Compound, Symmetry, System, Theory, Result
Al2 Ni1 Pt1, No. 8, -, HSEsol, density of states within about 0.2 eV of the Fermi level 0.163 states/eV per atom; mean Fermi velocity 8.589 10⁵ m/s
Lu1 Mg3, No. 225, -, LDA+U, density of states within about 0.2 eV of the Fermi level 0.453 states/eV per atom; mean Fermi velocity 7.172 10⁵ m/s
NiAs-type ScTe, -, +1% biaxial strain in the (11-20) plane, HISS, "density of states within about 0.2 eV of the Fermi level 0.464 states/eV per atom; mean Fermi velocity 5.037 10⁵ m/s; energy relative to the unstrained cell 2.032 meV/atom; mean in-plane stress, positive in tension 1.274 GPa"
Hf5 O3 Zr1, No. 157, -, LDA (VWN), density of states within about 0.2 eV of the Fermi level 0.258 states/eV per atom